* LaLuWO6 (space group P21): r2SCAN meta-GGA computed E_gap 3.18 eV
* rhombohedral BaPtH6 (space group R-3, No. 148): HSE06 hybrid DFT computed E_gap 3.70 eV